First-principles data

Calculations on the N$_{\mathrm{O}}$-Sc$_{\mathrm{Hf}}$ complex in ferroelectric orthorhombic HfO$_{2}$ (charge 0, at a 3-fold site of O, C1 symmetry, local vibrational mode: the only one, mainly a stretch of O-N) with r2SCAN (remark: may lie within the host's longitudinal optical band) yield a proportion of the vibrational mode's kinetic energy localised on the nitrogen of the defect of 0.46 and a mode kinetic energy fraction on O at 1.53 Å from the defect's N of 0.31. With DD-PBE0 on HSE06 geometries, we obtain for La on Hf's site next to La on Hf's site in HfSiO4 [I41/amd] (charge -1, spin 1/2, about C2h symmetry, nucleus: O with 1 Si at 1.62 Å, 1 Hf at 2.11 Å and 1 La at 2.45 Å, 2.98 Å from the atom with the most spin, mean of 4 alike) a ¹⁷O Fermi contact term of -0.93 MHz, an electron–nuclear dipolar coupling constant T for ¹⁷O (A∥ = A$_{iso}$ + 2T) of -2.00 MHz, an eQV_zz/h at the ¹⁷O nucleus of -3.79 MHz and a net unpaired spin inside the atomic Voronoi polyhedron of 0.009 electrons.